Calculated properties

PBEsol predicts that the Cl adatom on the (111) surface of rhodium metal (Fm-3m) (non-reconstructed (332) vicinal, 12.3 Å terraces separated by close-packed type-B steps with triangular microfacets, Cl occupying fcc step sites 8.0 Å apart along the step, each binding 2 Rh on the step edge and 1 in the terrace) has a height above the unrelaxed step edge of 1.74 Å, an offset from the unrelaxed step edge towards the lower terrace of -0.69 Å and a shortest Cl-Rh distance of 2.38 Å.